According to DFT (r2SCAN), tetragonal SrAg₂O₄ (space group I4₁/a) has an Ag root mean square displacement (1D RMSD) at 0 K of 0.033 Å, a Sr root mean square displacement (1D RMSD) at 0 K of 0.040 Å and an O root mean square displacement (1D RMSD) at 0 K of 0.056 Å. At the r2SCAN and r2SCAN+rVV10 level, trigonal DyAl₃Cl₁₂ (space group P3₁12) (remark: signs depend on the cell's orientation) shows an EO coefficient r41 of 0.27 pm/V and an EO coefficient r22 of 0.18 pm/V. According to r2SCAN+rVV10 and r2SCAN, monoclinic Cu₂Ga₂Te₃Se (space group C2) has a C11 of 99.1 GPa, a C12 of 48.5 GPa, a C13 of 35.7 GPa, a C22 of 85.5 GPa, a C23 of 49.2 GPa and a C33 of 98.3 GPa. According to DFT (r2SCAN), LaPd2Si2 (space group I4/mmm) has a percent a-axis strain at 1% volumetric strain of 0.38 and a percent c-axis strain at 1% volumetric strain of 0.24.